[rev-vdW-DF2 with spin-orbit coupling] bilayer of PtSSe (S-Pt-Se from the bottom) on PtSSe (Se-Pt-S from the bottom) in AcB AcB stacking, sites lettered from the bottom, anions in capitals (remark: not checked against measurements): valence band maximum relative to the vacuum above (at 0.21 of the way from Γ to K) = -4.957 eV, share of the valence band maximum on layer 1 from the bottom = 50 %, share of the valence band maximum on layer 2 from the bottom = 50 %, conduction band minimum relative to the vacuum above (at 0.86 of the way from Γ to K) = -4.550 eV, share of the conduction band minimum on layer 1 from the bottom = 50 %, share of the conduction band minimum on layer 2 from the bottom = 50 %
[HSE06 on r2SCAN geometries] a-InZnO (In:Zn = 1:3), Zn atom (bonded to 4 O at 1.90 to 2.03 Å) (the 3rd highest in coupling of 4 such), defect-free, quenched sample 5 (remark: such values missed their lab check; a learned potential made the glass; the sign means little, as η is near 1): quadrupole coupling C_Q of ⁶⁷Zn = -23.2 MHz
[r2SCAN-D4/SMD//B3LYP-D4 with no outer waters] binding of C2H3O2⁻ to [Au(C2H3O2)(H2O)] in water to give [Au(C2H3O2)2]⁻ and H2O, ligand, in any protonation state: acetate (remark: the same calculation in ωB97M-V/SMD missed its lab check; the method's mean absolute error on like measurements is 10.1 log units): log10 of the binding constant at 25 °C = 8.7
[r2SCAN+rVV10//rev-vdW-DF2] reaction Al(CH3CH(CH2)CH3)3* → Al(CH3CH(CH2)CH3)2* + CH3CH(CH2)CH3* on Al/Cu-terminated θ-CuAl2(101) (remark: the same calculation in rev-vdW-DF2 missed its lab check; the top lies below the separated reactants or products): activation barrier from the adsorbed reactant = -0.02 eV, energy of the transition state relative to the gas-phase reactant = -1.17 eV